L21 InCu2Sc, (110)-oriented surface, t_film = 4.5 Å | PET-MAD-S 1.6 (machine-learned potential) | surface formation energy: 1.38 J m⁻²
CrLiSSe [R3m], (11-20)-oriented surface, t_film = 5.4 Å | vdW-DF-cx | surface formation energy: 1.15 J m⁻²
MoReS2Te2 [Imm2], (110) surface, 10.1 Å film | DFT-PBEsol | surface formation energy: 0.59 J m⁻²
WGeSi [Cmmm], (100)-oriented surface, t_film = 9.3 Å | DFT-PBEsol (remark: doubtful: it includes the strain energy of another functional's geometry) | surface formation energy: 2.17 J m⁻²
Te [Cmmm], (100)-oriented surface, t_film = 4.5 Å | PET-OMAD-S (machine-learned potential) | surface formation energy: 0.50 J m⁻²
InAgAu3 [P3m1], (11-20)-oriented surface, t_film = 4.6 Å | DFT (LDA) (remark: doubtful: it includes the strain energy of another functional's geometry) | surface formation energy: 1.14 J m⁻²
NiCo3 [P4/mmm], (110)-oriented surface, t_film = 5.2 Å | MACE-MPA-0 (machine-learned potential) | surface formation energy: 2.57 J m⁻²
β-GaN, (110)-oriented surface, t_film = 8.0 Å | DFT-PBEsol | surface formation energy: 1.95 J m⁻²
BiNaO2 [P2_1/m], (001)-oriented surface, t_film = 6.5 Å | DFT-PBE (remark: doubtful: the cells may differ in a second way, such as a distortion that only some of them made, so their differences needn't come from the stated change) | surface formation energy: -0.20 J m⁻²
Cd4BeSe2Te3 [Cm], (010)-oriented surface, t_film = 8.7 Å | PET-OMAD-S (machine-learned potential) | surface formation energy: 0.28 J m⁻²
In2GaAl2As5 [R3m], (11-20) surface, 8.3 Å film | DFT-r2SCAN | surface formation energy: 0.64 J m⁻²
Ta2O5 [Cmmm], (010)-oriented surface, t_film = 19.7 Å | BLYP | surface formation energy: 0.52 J m⁻²
VNb [Cmmm], (100)-oriented surface, t_film = 9.6 Å | rVV10 (remark: doubtful: it includes the strain energy of another functional's geometry) | surface formation energy: 2.52 J m⁻²
Al2S3 [R-3c], (10-10)-oriented surface, t_film = 7.0 Å | DFT-r2SCAN | surface formation energy: 0.45 J m⁻²
PtCoTi2Si2 [P2_1/m], (010)-oriented surface, t_film = 3.7 Å | DFT-PBE (remark: doubtful: it includes the strain energy of another functional's geometry) | surface formation energy: 2.22 J m⁻²
C49 ZrSi2, (001)-oriented surface, t_film = 3.7 Å | SevenNet-0 (machine-learned potential) | surface formation energy: 1.77 J m⁻²